[PBEsol] iridium (Ir), substitutional Cu dopant (Cu_Ir), 1 in 27: lattice constant a = 3.827 Å, mean distance from the doped site to its 12 nearest neighbours = 2.707 Å, change in volume per atom = -0.462 %
[PBE] Fe4NiCo3 (No. 229): lattice constant a = 5.694 Å
[PBE] SnSi5C6 (No. 8): lattice constant a = 16.56 Å, lattice constant b = 3.170 Å, lattice constant c = 5.219 Å
[PBEsol] RbCs5Cl6 (No. 164), substitutional S on the Cl site (S_Cl) (site 3 of 3), 1 in 18: lattice constant a = 4.829 Å, lattice constant c = 23.82 Å, mean distance from the doped site to its 6 nearest neighbours = 3.484 Å, change in volume per atom = 0.272 %
[PBEsol] Au2Al, (001) film, about 9 Å thick: lattice constant a = 3.323 Å, mean distance to the nearest neighbour = 2.714 Å, height between the outermost atoms = 7.160 Å
[PBE] Sc3InN4 (P4/mmm): lattice constant a = 3.220 Å, lattice constant c = 9.176 Å, density = 5.334 g/cm³, mean distance to the nearest neighbour = 2.242 Å, shortest distance between two atoms = 2.210 Å
[PBEsol] Ti2SiGe (No. 6): lattice constant a = 7.523 Å, lattice constant b = 3.623 Å, lattice constant c = 8.804 Å
[r2SCAN] Ge3Si (No. 10): lattice constant a = 6.528 Å, lattice constant b = 3.950 Å, lattice constant c = 6.836 Å